Calculated properties

When triclinic C9H5N (space group P-1) (pressure: 1.5 GPa) is calculated with SCC-DFTB+LJ (tight binding), the calculated minimum direct band gap is 3.618 eV. We ran HSE06+D3(BJ) on monoclinic C4H4N8O2 (space group P21/c) (pressure: 3 GPa) and found that its calculated minimum direct band gap is 3.489 eV. We ran HSE06 on Cd2Be4Se3Te3 (space group P3m1) and found that its calculated minimum direct band gap is 1.282 eV and its harmonic mean of the directional hole effective masses is 0.393 m_0. When Cs3Na6SbAs2O12 (space group I222) (+3% shear strain between [010] and [001]) is calculated with PBEsol, the calculated minimum direct band gap is 2.858 eV.